DFT results

[PBEsol+DMFT] Hf3Fe2Si4 in C2/m: largest lasting moment of a d shell in the paramagnet = 0.239 μB, largest instantaneous moment of a d shell = 1.673 μB, mass enhancement of the quasiparticles = 1.226
[PBEsol+DMFT] B2 W0.5Mo0.5: largest lasting moment of a d shell in the paramagnet = 0.073 μB, largest instantaneous moment of a d shell = 1.714 μB
[PBEsol+DMFT] Cr2Fe5 in I4/mmm, (001) surface, 9.6 Å film: largest lasting moment of a d shell in the paramagnet = 4.099 μB, largest instantaneous moment of a d shell = 4.235 μB
[PBEsol+DMFT] Pd3NiSe8 in C2/m, sheet, 2 layers: largest lasting moment of a d shell in the paramagnet = 0.097 μB, largest instantaneous moment of a d shell = 1.101 μB, mass enhancement of the quasiparticles = 1.089
[PBEsol+DMFT] CuPd4O8 in R3m: largest lasting moment of a d shell in the paramagnet = 1.717 μB, largest instantaneous moment of a d shell = 1.833 μB
[PBEsol+DMFT] CoIrGe2 in Fm-3m, Ga atom occupying a Ge lattice site, site fraction 1/16: largest lasting moment of a d shell in the paramagnet = 0.868 μB, largest instantaneous moment of a d shell = 1.532 μB
[PBEsol+DMFT] Cr2MnGeSe6 in R3, neutral Cr monovacancy (site 1 of 2), 30-atom simulation cell: largest lasting moment of a d shell in the paramagnet = 3.991 μB, largest instantaneous moment of a d shell = 4.100 μB
[PBEsol+DMFT] Mo5Nb3 in Im-3m, neutral Mo monovacancy (next to 2 Mo and 6 Nb), 32-atom simulation cell: largest lasting moment of a d shell in the paramagnet = 0.096 μB, largest instantaneous moment of a d shell = 1.783 μB